First-principles data

| crystal | symmetry | case | functional | remark | result | observed |
|---|---|---|---|---|---|---|
| BaSr₂Ti₃O₉ | P3̄m1, trigonal | substitutional Nb on the Ti site (site 1 of 2), on 1 of 6 sublattice sites | DFT-PBEsol | - | substitution energy 1.01 eV | - |
| Y4Zn3Al | R-3m | Mg substituting for Zn (site 2 of 2), 16.7% Mg | DFT-r2SCAN | - | density of states within about 0.4 eV of the Fermi level 0.688 states/eV per atom | - |
| Hf₆PtP₂ | P6̄2m, hexagonal | - | MACE-MPA-0 (machine-learned potential) | - | energy of formation -0.85 eV/atom | - |
| Mn₂Ge | P6₃/mmc, hexagonal | - | DFT (LDA) | - | net moment 1.14 μB/atom | - |
| VNi₂Zn | P4/mmm, tetragonal | - | DFT-PBEsol | - | lowest optical phonon at the zone centre (negative if imaginary) 153.5 cm⁻¹ | - |
| NaAgIn₂Te₄ | I4̄, tetragonal | substitutional Pb on the Ag site, on 1 of 4 sublattice sites | DFT-r2SCAN | - | lattice constant a 6.887 Å; lattice constant c 12.66 Å; mean distance from the doped site to its 4 nearest neighbours 3.139 Å; change in volume per atom 3.705 % | - |
| VCrB₂ | Amm2, orthorhombic | neutral vanadium monovacancy, 28-atom host supercell | LAK | - | density of states within about 0.4 eV of the Fermi level 0.382 states/eV per atom | - |
| ReSTe | P-1 | sheet, 1 layer | PET-MAD-S 1.6+D3(BJ) (machine-learned potential) | - | energy of formation -0.36 eV/atom | - |
| scheelite HfGeO₄ | - | (101)-oriented surface, thickness t = 13.2 Å | DFT-HSE06 | - | electron affinity 2.11 eV | - |
| Na₂HgF₄ | C2/m, monoclinic | - | DFT-PBEsol | doubtful | hole mass (harmonic mean over directions) 2.769 m_e | - |
| Y₂Rh₂In | C2/m, monoclinic | substitutional Sc on the Y site, on 1 of 12 sublattice sites | r2SCAN+SOC | doubtful: it includes the strain energy of another functional's geometry | substitution energy 0.21 eV | - |
| Pb2RuBiO6 | P21/c | - | r2SCAN+rVV10 | not the ground state | largest spin moment on one atom 1.708 μB | - |
| La₅NS₄ | R3̄m, rhombohedral | (100)-oriented surface, thickness t = 13.6 Å | r2SCAN+D3(BJ) | - | work function 3.47 eV | - |
| Cd₂SnS₂Se | P3m1, trigonal | (112̄0)-oriented surface, thickness t = 4.0 Å | DFT-HSE06 | - | calculated band gap 2.92 eV | - |
| Hf₂GaN | R3̄m, rhombohedral | substitutional Pb on the Hf site, on 1 of 14 sublattice sites | MS-B86bl | - | density of states within about 0.4 eV of the Fermi level 0.355 states/eV per atom | - |
| rocksaline MgMoN₂ | - | substitutional Au on the Mo site, on 1 of 8 sublattice sites | DFT-PBEsol | - | substitution energy 9.07 eV | - |
| MnPd₄ | I4/m, tetragonal | (001)-oriented surface, thickness t = 5.9 Å | DFT-HSE06 | not the ground state; doubtful: it includes the strain energy of another functional's geometry | surface energy 1.49 J/m2 | - |
| Ga₃AlN₃As | Pm, monoclinic | neutral Ga monovacancy (site 1 of 6), 32-atom host supercell | DFT-PBEsol | - | density of states within about 0.4 eV of the Fermi level 0.126 states/eV per atom | - |
| LaB2C | R-3m | neutral C-on-B antisite, 48-atom cell, from the pure elements | DFT-HSE06 | doubtful: it includes the strain energy of another functional's geometry | defect formation energy 0.76 eV | - |
| Sc2IrPd3Si4 | C222 | - | DFT-r2SCAN | - | density of states within about 0.4 eV of the Fermi level 0.404 states/eV per atom | - |
| LaZnSi | Cmcm, orthorhombic | - | DFT-r2SCAN | - | volume 22.5 Å³/atom | - |
| IrCo4Ni3 | P3m1 | (11-20) surface, 6.3 Å film | HSE12s | doubtful | work function 4.09 eV | - |
| Cu3Au-type Pt₃Sn | - | (111)-oriented surface, thickness t = 4.6 Å | r2SCAN+SOC | - | work function 5.07 eV | - |
| RuFeCoGa | F4̄3m, cubic | substitutional Al on the Co site, on 1 of 8 sublattice sites | DFT-r2SCAN | - | density of states within about 0.4 eV of the Fermi level 0.422 states/eV per atom; spin polarisation near the Fermi level -11.30 %; net spin moment of the cell 36.47 μB; largest spin moment on one atom 3.071 μB | - |
| AgSn₂As₃ | Cc, monoclinic | - | PET-OMat-S (machine-learned potential) | without LO-TO splitting | top optical phonon 211 cm-1 | - |
| Ga₇As₆Sb | Imm2, orthorhombic | neutral As monovacancy (site 3 of 3), 28-atom host supercell | r2SCAN+D4 | - | calculated gap between filled and empty levels 0.000 eV | - |
| zincblende BAs | - | substitutional Cl on the As site, on 1 of 27 sublattice sites | M08-HX | doubtful | calculated widest gap near the Fermi level 1.491 eV; calculated gap between filled and empty levels 1.491 eV | undoped BAs (cubic, F-43m): band gap = 1.81 eV |
| Sc2FeAl4Ge2 | I4/mmm | - | rev-vdW-DF2 | - | density of states within about 0.2 eV of the Fermi level 0.457 states/eV per atom | - |
| BaIrRhO6 | P312 | neutral O interstitial, 27-atom cell | DFT-r2SCAN | - | density of states within about 0.4 eV of the Fermi level 0.572 states/eV per atom | - |
| La2ZnPtO6 | C2/m | Ga substituting for Zn, 1 in 4 | r2SCANh | doubtful | calculated widest gap near the Fermi level 1.818 eV; net spin moment of the cell 0.500 μB; largest spin moment on one atom 0.150 μB | - |
| Y2CoNiB2N2 | P-4m2 | Zn substituting for Co, 1 in 4 | PBEsol+DMFT | - | largest lasting moment of a d shell in the paramagnet 0.168 μB; largest instantaneous moment of a d shell 1.442 μB | - |
| UPdIn | P31m, trigonal | neutral In monovacancy, 27-site supercell, all Δμ = 0 relative to the elemental phases | rVV10 | doubtful: it includes the strain energy of another functional's geometry | defect formation energy 1.92 eV | - |